Q: What does r²SCAN ΔSCF give for an In atom (neighbours O at 2.10, 2.18, 2.23, 2.27 and 2.37 Å; H at 1.74 Å; nearest metal Zn at 3.14 Å; 1.74 Å from the defect) at interstitial H (charge -1; as H on metal; nearest metals In at 1.7 Å, In at 1.8 Å, In at 2.7 Å, Zn at 3.4 Å and Zn at 3.6 Å) in In-Zn-O in the amorphous phase (In:Zn at. ratio 5:1) (remark: not checked against measurements; a learned potential made the glass; usually not the lowest form at this charge; without the cell's charged background, about 0.2 eV higher per unit of positive charge)?
A: The In 3d core-level shift (CLS) from the mean In binding energy in the pristine film is 0.07 eV.

Q: What does LAK ΔSCF on r²SCAN geometries give for an In atom (neighbours O at 2.06, 2.13, 2.13, 2.18, 2.22 and 2.30 Å; nearest metal In at 3.16 Å) in In-Ga-O in the amorphous phase (In:Ga at. ratio 2:1) (pristine structure from quench run 7) (remark: not checked against measurements; a learned potential made the glass)?
A: The In 3d core-level shift (CLS) from the mean In binding energy in the pristine film is -0.28 eV.

Task: estimate the HSE06 ΔSCF on r²SCAN geometries result for an In atom (neighbours O at 2.09, 2.10, 2.20 and 2.25 Å; H at 1.75 Å; nearest metal In at 3.18 Å; 1.75 Å from the defect) at an O vacancy holding one H (charge -1; as H on metal; the missing O was bonded to 4 In; nearest metals In at 1.6 Å, In at 2.0 Å, In at 2.3 Å, In at 2.7 Å and In at 3.8 Å) in amorphous multicomponent oxide with In, Ga and Zn cations in a mole ratio of 4:1:1 (remark: not checked against measurements; a learned potential made the glass; it may ionize in a larger cell; metals trap two of the electrons, and in HSE06 such forms are almost never as stable as charge +1; without the cell's charged background, about 0.2 eV higher per unit of positive charge).
Answer: In 3d core-level shift (CLS) from the mean In binding energy in the pristine film -0.04 eV

Q: What does HSE06 ΔSCF on r²SCAN geometries give for an In atom (neighbours O at 2.13, 2.16, 2.18 and 2.19 Å; H at 1.78 Å; nearest metal Zn at 3.13 Å; 1.78 Å from the defect) at interstitial H (charge -1; as H on metal; nearest metals In at 1.8 Å, Zn at 2.5 Å, Ga at 2.9 Å, In at 3.1 Å and Ga at 3.1 Å) in amorphous InGaZnO4 cooled from the melt at 3 K/ps (remark: not checked against measurements; a learned potential made the glass; usually not the lowest form at this charge; includes a lasting rearrangement of the glass; without the cell's charged background, about 0.2 eV higher per unit of positive charge)?
A: The In 3d core-level shift (CLS) from the mean In binding energy in the pristine film is -0.28 eV.